Calculated properties

An N atom (bonded to 2 C and Zr; one of 3 alike) of intact adsorbed Zr(NEtMe)4 on dried amorphous SiO2 surface with strained, exposed Si and a free OH density of 1.4 nm⁻² (adsorbate coverage of 0.69 per nm²) was studied in r2SCAN+rVV10 (remark: one small patch, and a learned potential made the glass; the surface is metastable, as it has a lower form; at best metastable, as a reacted form is lower), where its nitrogen–carbon bond length equals 1.45 angstrom, its nitrogen–zirconium bond length equals 2.06 angstrom and its Δz above the uppermost heavy atom of the adsorbate-free surface equals 2.0 angstrom.
An N atom (bonded to 2 C and W) of intact adsorbed W(NtBu)2(NMe2)2 on pristine molybdenum (110) substrate (adsorbate coverage of 0.65 per nm²) was studied in r2SCAN+rVV10 (remark: partly dissociated, with a bond stretched by over 18%; at best metastable, as a reacted form is lower), where its nitrogen–carbon bond length equals 1.45 angstrom, its nitrogen–tungsten bond length equals 1.99 angstrom and its Δz above the uppermost heavy atom of the adsorbate-free surface equals 3.7 angstrom.